GGA-PBE gives α′-Ag3In (Pm-3m) a compression modulus of 79 GPa. SevenNet-0 (machine-learned potential) predicts that Cu<sub>3</sub>Mn<sub>3</sub>PSb<sub>2</sub> (P3m1) (remark: without LO-TO splitting) has a highest-frequency Γ mode without LO–TO splitting of 256 cm-1.